Simulation summary

Rh5NbMg4(101) surface (P4/mmm), 12.2 Å film by HSE12 -> density of electronic states g(E) within roughly 0.2 eV on either side of the Fermi level 0.318 states/eV per atom
NiRuHfSi2(100) surface (I-4m2), 3.8 Å film by LDA -> density of electronic states g(E) within roughly 0.2 eV on either side of the Fermi level 0.450 states/eV per atom
GaZr4Si, (101) slab, about 8 Å thick (on the ordered crystal's own axes), with Sn for the outermost Ga by HSE06 -> density of electronic states g(E) within roughly 0.2 eV on either side of the Fermi level 0.590 states/eV per atom
LaYNiCu (Amm2), (010) surface, 3.8 Å film by HSE06 -> density of electronic states g(E) within roughly 0.2 eV on either side of the Fermi level 0.712 states/eV per atom
ordered Ba0.5Ca0.5AgZn (P-3m1) by GAM -> density of electronic states g(E) within roughly 0.2 eV on either side of the Fermi level 0.588 states/eV per atom
Zr5CaN6(010) surface (C2/m), 4.9 Å film by PBEsol (remark: doubtful) -> density of electronic states g(E) within roughly 0.2 eV on either side of the Fermi level 0.376 states/eV per atom
CoFeSi, (010) slab, about 7 Å thick by r2SCAN (remark: doubtful) -> density of electronic states g(E) within roughly 0.2 eV on either side of the Fermi level 0.438 states/eV per atom, DOS spin polarization near EF -31.12 %, highest spin moment of any atom 2.857 μB
Pt8Ta(110) surface (I4/mmm), 5.9 Å film by HSE06 -> density of electronic states g(E) within roughly 0.2 eV on either side of the Fermi level 0.580 states/eV per atom
Sc4FeZn3 (P4/mmm) by HSE06 -> density of electronic states g(E) within roughly 0.2 eV on either side of the Fermi level 0.506 states/eV per atom
ScBaAs(101) surface (P4/nmm), 4.0 Å film by HSE06 -> density of electronic states g(E) within roughly 0.2 eV on either side of the Fermi level 1.144 states/eV per atom
AgMgSr, (100) slab, about 8 Å thick (on the ordered crystal's own axes) by r2SCAN (remark: doubtful) -> density of electronic states g(E) within roughly 0.2 eV on either side of the Fermi level 0.612 states/eV per atom
V3S4 (trivanadium tetrasulfide) (C2/m), (010) face, 6.4 Å film by PBEsol (remark: not the ground state) -> density of electronic states g(E) within roughly 0.2 eV on either side of the Fermi level 0.680 states/eV per atom, DOS spin polarization near EF 22.17 %, highest spin moment of any atom 0.992 μB
Ti5ZnGa2 (I4/mmm), (100) surface, 6.0 Å film by HSE06 -> density of electronic states g(E) within roughly 0.2 eV on either side of the Fermi level 0.624 states/eV per atom
GaPd2La(11-20) surface (R-3m), 6.6 Å film by r2SCAN -> density of electronic states g(E) within roughly 0.2 eV on either side of the Fermi level 0.569 states/eV per atom
Mo2WNb3(010) surface (Cm), 6.4 Å film by HSE06 -> density of electronic states g(E) within roughly 0.2 eV on either side of the Fermi level 0.819 states/eV per atom
Ga2PtLa, (001) slab, about 9 Å thick (on the ordered crystal's own axes), with In for the outermost Ga by r2SCAN -> density of electronic states g(E) within roughly 0.2 eV on either side of the Fermi level 0.708 states/eV per atom